Calculated properties

At the r²SCAN level, Ti8Si2C3N3 (#164) shows a density of states within about 0.4 eV of the Fermi energy of 0.309 states/eV per atom.
According to rVV10, CrGe2F6 (#2) has a largest atomic spin magnetic moment of 3.248 μ_B.
At the HSE06 level, TlSe-type InGaTe2 (I4/mcm) shows a calculated bandgap energy of 0.2 eV.
According to PBEsol, ordered In0.2Ga0.4Al0.4As (#8) (remark: doubtful: the cell and its end members may not have kept one structure) has an E_mix (ref. In3Al2As5 and Ga3Al2As5, both C2/m) of 5.804 meV atom⁻¹.
At the PBEsol level, LuAlTa2O8 (#3) shows a bulk modulus B_0 of 194 GPa.
At the PBEsol level, a (1 0 0) slab of Cs2SnCl3Br (#107) (d_slab = 5.5 Å) shows a surface formation energy of 0.1 J/m².
At the r²SCAN level, a neutral Mo-on-Ti antisite defect (site 4 of 4) in Ti5Mo3 (#25) (supercell of 32 atoms) shows an average outward breathing displacement of the defect's nearest neighbours of -0.022 Å and a largest displacement of a host atom of 0.126 Å.
According to r²SCAN, a (1 1 0) slab of MgSc2Ir (#123) (d_slab = 17.6 Å) has a surface formation energy of 1.1 J/m².
At the PET-OMAD-S+D3(BJ) (machine-learned potential) level, HfSnS4 (#26) (remark: without LO-TO splitting) shows a highest Γ-point phonon frequency of 349 cm-1.
At the HSE06 level, Hf6Ta2Si2GeC (#5) shows a calculated bandgap energy of 0.0 eV.
According to rev-vdW-DF2, a neutral Fe-on-Au antisite in Sc2FeAu (P4/mmm) (32-atom cell) has a density of states within about 0.4 eV of the Fermi energy of 0.807 states/eV per atom, a spin polarization near the Fermi level of -10.98 %, a net μ_spin per cell of 0.901 μ_B and a largest atomic spin magnetic moment of 1.088 μ_B.
According to PET-OMat-S+D3(BJ) (machine-learned potential), Rb6Na2Au4BiSb3 (Cm) has an isotropic shear modulus μ (Hill approximation) of 6.80 GPa, a Young's modulus (Voigt–Reuss–Hill average) of 18.19 GPa, a maximum zone-centre vibrational frequency of the computational cell of 175.4 cm-1, an E_mix (ref. Rb3NaAu2Sb2 and Rb3NaAu2Bi2, both Pm) of 1.757 meV atom⁻¹, a ν (Hill average) of 0.337 and a longitudinal sound speed in the polycrystalline material of 2.170 km s⁻¹.
At the PBEsol level, a vanadium substitutional on Mo (site 2 of 4) in TiMo7 (#123) (1/28 substitution) shows a substitutional energy of -0.1 eV.
At the optB88-vdW level, an O substitutional on N (site 5 of 8) in YSc4In3N8 (#6) (1/16 substitution) (remark: doubtful: it includes the strain energy of another functional's geometry) shows a substitutional energy of -2.3 eV.
According to PBEsol, the (001) surface of Ti5MnIr6 (P2/m) (6.6 Å film) (remark: not the ground state) has a net spin moment of 0.3 μB/atom.
At the HSE06 level, Au2AgZn4 (#166) (remark: doubtful: it includes the strain energy of another functional's geometry) shows an enthalpy of formation of -0.2 eV atom⁻¹.
At the HSE06 level, a (11-20) slab of LiVSe2 (#160) (d_slab = 16.8 Å) shows a calculated lowest direct bandgap of 0.887 eV.
At the r2SCAN+rVV10+SOC level, Zn substituting for Al (5-fold site) in Ti2CoCu3Al2 (Pm) (1 in 8) shows a density of states within about 0.4 eV of the Fermi energy of 0.644 states/eV per atom.
According to PBEsol, a (0 0 1) slab of Fe6Pt5Ni (#71) (d_slab = 16.9 Å) has a surface formation energy of 2.5 J/m².
According to GAM, Sr substituting for Ca in Ca2Pd3Al4Ge (P-4m2) (1 in 8) (remark: doubtful: it includes the strain energy of another functional's geometry) has a substitutional energy of 0.1 eV.
At the LDA level, MnWB4 (#11) shows a net spin moment of 0.0 μB/atom.
According to r2SCAN+D3(BJ)-ATM, a (10-10) slab of Ti2Al (#189) (d_slab = 8.7 Å) has a workfunction of 3.4 eV.
At the r²SCAN level, a Na substitutional on Sn in Sr2SnO4 (#138) (1/4 substitution) shows a cell length a of 5.831 Å, a cell length c of 12.54 Å, a mean dopant-site bond length (CN = 6) of 2.212 Å and a volume change per atom of 2.321 %.
According to r²SCAN, Hf2Rh6C (#225) has a density of states within about 0.2 eV of the Fermi energy of 0.653 states/eV per atom.
At the r²SCAN level, ordered Sn0.0625Ge0.875Si0.0625 (#156) shows an enthalpy of formation of 0.0 eV atom⁻¹.
According to MACE-MPA-0 (machine-learned potential), Sn3Se4 (#12) (remark: without LO-TO splitting) has a highest Γ-point phonon frequency of 159 cm-1.
At the PBEsol level, Sn substituting for Al (7-fold site) in Sr3Au2Al7 (C2/m) (1 in 21) shows a substitutional energy of -0.2 eV.
According to PBEsol, a Ge substitutional on In (site 2 of 2) in IrIn8O8 (#139) (1/16 substitution) has a density of states within about 0.4 eV of the Fermi energy of 0.264 states/eV per atom, a net μ_spin per cell of 0.000 μ_B and a largest atomic spin magnetic moment of 0.000 μ_B.
At the LDA level, TiCu7Al5 (#5) shows a density of states within about 0.4 eV of the Fermi energy of 0.376 states/eV per atom.
At the PET-MAD-S 1.6 (machine-learned potential) level, SrAgCu2 (#160) shows a V/N of 21 Å³ per atom.
At the r²SCAN level, a (0 1 0) slab of La6CO5 (#12) (d_slab = 10.9 Å) shows a mean nearest-neighbor separation of 2.458 Å, a slab thickness between the outermost nuclei of 9.164 Å and a shortest nearest-neighbor distance of 2.385 Å.
At the TASK level, Bi substituting for Sn in La2SnO5 (Pbam) (1 in 4) shows a net μ_spin per cell of 1 μ_B and a largest atomic spin magnetic moment of 0.158 μ_B.